{"compound": "Rb3CuO2", "space_group": "P21/c", "method": "PBEsol", "calculated VBM–CBM gap [eV]": 1.5}
{"compound": "TbFe8Al4 intermetallic", "space_group": "I4/mmm, no. 139", "method": "PBE", "formation energy from the elements [eV per atom]": -0.2}
{"compound": "GaAlO3 (gallium aluminum oxide)", "space_group": "Cm, no. 8", "system": "biaxially strained by +2% in the (100) plane", "method": "PET-OMat-S (machine-learned potential)", "strain energy [meV per atom]": 6.447, "average in-plane normal stress (+ tensile, − compressive) [GPa]": 4.882}
{"compound": "GeGa2Te4", "space_group": "R-3m, no. 166", "method": "rev-vdW-DF2", "volume [A^3/atom]": 27}
{"compound": "TiAlC2 (titanium aluminum carbide)", "space_group": "P4/mmm, no. 123", "method": "PET-OMat-S (machine-learned potential)", "remark": "without LO-TO splitting", "highest phonon wavenumber at q = 0 (without LO–TO splitting) [1/cm]": 626}
{"compound": "Tl2TiF6", "space_group": "P-3m1", "method": "PET-MAD-S 1.6 (machine-learned potential)", "volume [A^3/atom]": 16}
{"compound": "HfTi2N3", "space_group": "P-3m1", "method": "vdW-DF-cx", "remark": "doubtful: it includes the strain energy of another functional's geometry", "formation energy from the elements [eV per atom]": -2.2}
{"compound": "L12 Ni3Ge", "system": "with the lattice vectors of Ni3Si", "method": "PBEsol", "remark": "doubtful", "average DOS within approximately ±0.2 eV of the Fermi level [states/eV per atom]": 0.469}
{"compound": "Sn4As3 (tin arsenide)", "space_group": "R-3m, no. 166", "system": "uniaxial [1-100] strain of +3.6%, laterally clamped", "method": "optB88-vdW", "calculated VBM–CBM gap [eV]": 0.0, "expt.": "unstrained Sn4As3 (laitakarite type, R-3m): band gap 0 eV (a metal, no gap)"}
{"compound": "Hf3P2S3", "space_group": "P-62m, no. 189", "method": "PBE", "remark": "doubtful: it includes the strain energy of another functional's geometry", "formation energy from the elements [eV per atom]": -1.1}
{"compound": "AlGa3O6", "space_group": "Cm", "system": "+1% biaxial strain in the (010) plane", "method": "GFN1-xTB (tight binding)", "strain energy [meV per atom]": 1.682, "average in-plane normal stress (+ tensile, − compressive) [GPa]": 2.406}
{"compound": "Zr4O7S", "space_group": "Pmm2", "method": "r2SCAN", "hole effective mass (harmonic mean over directions) [m_e]": 1.194}
{"compound": "GdCo2 intermetallic", "space_group": "F-43m, no. 216", "method": "PBEsol", "density [g/cm3]": 10.56, "nearest-neighbor distance averaged over all atoms [Å]": 2.623, "lattice parameter along the a axis [Å]": 7.021, "⟨d_NN⟩ (Co site, 6-fold coordination) [Å]": 2.482, "expt.": "GdCo2 (Fd-3m): density 9.6 g/cm³"}
{"compound": "MoTa2NbC4", "space_group": "Pmm2", "system": "at 5 GPa", "method": "r2SCAN", "calculated VBM–CBM gap [eV]": 0.0}
{"compound": "GePb3", "space_group": "P2/m, no. 10", "method": "PET-OMAD-S (machine-learned potential)", "Hill-averaged shear modulus G_H [GPa]": 7.87, "modulus of elasticity (Hill average) [GPa]": 22.09, "Poisson's ratio (Voigt–Reuss–Hill average)": 0.403, "aggregate compressional wave velocity V_P [km s⁻¹]": 2.166, "transverse sound velocity v_t of the polycrystalline aggregate [km s⁻¹]": 0.874, "θ_D^el [K]": 97.07}
{"compound": "Co3PdSi8 (cobalt palladium silicide)", "space_group": "Cmmm, no. 65", "method": "PBE", "average DOS within approximately ±0.4 eV of the Fermi level [states/eV per atom]": 0.280}
{"compound": "ordered GeSe0.5Te0.5", "system": "nanosheet, biaxial strain ε_∥ = +3%", "method": "HSE06@PBE", "CBM depth below vacuum [eV]": 3.6}
{"compound": "B3 BeSe", "method": "PBE", "density [g/cm3]": 4.210, "nearest-neighbor distance averaged over all atoms [Å]": 2.242, "lattice parameter along the a axis [Å]": 5.178, "minimum nearest-neighbour distance for Be [Å]": 2.242, "expt.": "density 4.315 g/cm³ (sphalerite), a = 5.14 Å (cF8)"}
{"compound": "CuCr2S2Te2", "space_group": "Cm, no. 8", "method": "MACE-MPA-0 (machine-learned potential)", "formation energy from the elements [eV per atom]": -0.4}
{"compound": "ordered SnSi2.5Ge2.5C", "space_group": "R3m, no. 160", "system": "uniaxial strain ε = +1% along [0001]", "method": "PBE", "lattice parameter along the a axis [Å]": 3.840, "unit cell dimension c [Å]": 67.54, "density [g/cm3]": 4.419, "nearest-neighbor distance averaged over all atoms [Å]": 2.283, "min. Si–1NN distance [Å]": 1.918, "longest Si–neighbour distance in the first coordination sphere [Å]": 2.436}
{"compound": "HfTi2MoSi4 (hafnium titanium molybdenum silicide)", "space_group": "Pmm2, no. 25", "method": "PBEsol", "average DOS within approximately ±0.2 eV of the Fermi level [states/eV per atom]": 0.582}
{"compound": "ZrMo2O8 (zirconium molybdenum oxide)", "system": "nanosheet, biaxial strain ε_∥ = +0.5%", "method": "PBE", "remark": "doubtful", "hole effective mass (harmonic mean over directions) [m_e]": 5.753}
{"compound": "SnGeS2", "space_group": "Pmn21", "method": "HSE06@PBE", "calculated VBM–CBM gap [eV]": 1.3}
{"compound": "ordered Mo0.5W0.5S0.5Se1.5", "space_group": "P3m1, no. 156", "system": "uniaxial strain ε = +1.5% along [0001]", "method": "GFN1-xTB (tight binding)", "remark": "doubtful: it relaxed to a cell whose proportions differ from the given one's by over 8%", "hole effective mass (harmonic mean over directions) [m_e]": 0.812, "strain energy [meV per atom]": 0.996, "axial stress under uniaxial loading (tensile positive) [GPa]": 1.083}